First-principles data

ordered Sb<sub>2</sub>Se<sub>2.625</sub>S<sub>0.375</sub> (space group P-1, #2)
functional: the study of doping limits (r2SCAN+rVV10, against HSE06's band edges)
n-type doping limit below the conduction-band bottom: 0.34 eV
p-type doping limit above the valence-band top: 0.10 eV

Zr<sub>2</sub>Pr<sub>2</sub>O<sub>7</sub> pyrochlore
functional: the study of doping limits (r2SCAN, against HSE06's band edges)
n-type doping limit below the conduction-band bottom: 0.677 eV
p-type doping limit above the valence-band top: 1.31 eV

Ge3TeSe2 (space group P3m1)
functional: the study of doping limits (r2SCAN+rVV10, against HSE06's band edges)
n-type doping limit below the conduction-band bottom: 0.59 eV
p-type doping limit above the valence-band top: -0.50 eV
lower doping limit: -0.50 eV

corundum-type Nb<sub>2</sub>Mg<sub>4</sub>O<sub>9</sub>
functional: the study of doping limits (r2SCAN, against HSE06's band edges)
n-type doping limit below the conduction-band bottom: 0.31 eV

pavonite (Bi<sub>3</sub>AgS<sub>5</sub>)
functional: the study of doping limits (r2SCAN+rVV10, against HSE06's band edges)
n-type doping limit below the conduction-band bottom: 0.42 eV
p-type doping limit above the valence-band top: 0.36 eV
higher doping limit: 0.42 eV

SbAsSe<sub>3</sub> (space group Pnma, #62)
functional: the study of doping limits (r2SCAN+rVV10, against HSE06's band edges)
n-type doping limit below the conduction-band bottom: 0.10 eV

defect chalcopyrite Al<sub>2</sub>ZnTe<sub>4</sub>
functional: the study of doping limits (r2SCAN, against HSE06's band edges)
n-type doping limit below the conduction-band bottom: 0.64 eV
p-type doping limit above the valence-band top: 0.53 eV
higher doping limit: 0.64 eV

Mo<sub>5</sub>Tl<sub>4</sub>O<sub>17</sub> (space group P-1, #2)
functional: the study of doping limits (r2SCAN, against HSE06's band edges)
n-type doping limit below the conduction-band bottom: 0.53 eV
p-type doping limit above the valence-band top: 1.23 eV

PtSiSb (space group Pbca, #61)
functional: the study of doping limits (r2SCAN, against HSE06's band edges)
n-type doping limit below the conduction-band bottom: -0.49 eV
p-type doping limit above the valence-band top: -0.58 eV
lower doping limit: -0.58 eV

InI<sub>2</sub>Br (space group P1, #1)
functional: the study of doping limits (r2SCAN+rVV10, against HSE06's band edges)
n-type doping limit below the conduction-band bottom: -0.13 eV

Ga<sub>4</sub>CdSb<sub>4</sub>S (space group R3m, #160)
functional: the study of doping limits (r2SCAN, against HSE06's band edges)
n-type doping limit below the conduction-band bottom: -0.12 eV
p-type doping limit above the valence-band top: -0.62 eV

AlCdON (space group Pca2<sub>1</sub>, #29)
functional: the study of doping limits (r2SCAN, against HSE06's band edges)
n-type doping limit below the conduction-band bottom: -0.17 eV
p-type doping limit above the valence-band top: 2.28 eV
lower doping limit: -0.17 eV

zinc-blende CdS
functional: the study of doping limits (r2SCAN, against HSE06's band edges)
n-type doping limit below the conduction-band bottom: -0.97 eV
p-type doping limit above the valence-band top: -0.07 eV
higher doping limit: -0.07 eV

ordered Sn<sub>0.5</sub>Ge<sub>0.5</sub>Se (space group Pmc2<sub>1</sub>, #26)
functional: the study of doping limits (r2SCAN+rVV10, against HSE06's band edges)
n-type doping limit below the conduction-band bottom: 0.354 eV
p-type doping limit above the valence-band top: -0.17 eV

ordered Ge<sub>0.125</sub>Si<sub>0.875</sub> (space group P-43m, #215)
functional: the study of doping limits (r2SCAN, against HSE06's band edges)
n-type doping limit below the conduction-band bottom: -1.375 eV
p-type doping limit above the valence-band top: -1.45 eV

BiAlB<sub>2</sub>O<sub>6</sub> (space group C2, #5)
functional: the study of doping limits (r2SCAN, against HSE06's band edges)
n-type doping limit below the conduction-band bottom: 1.16 eV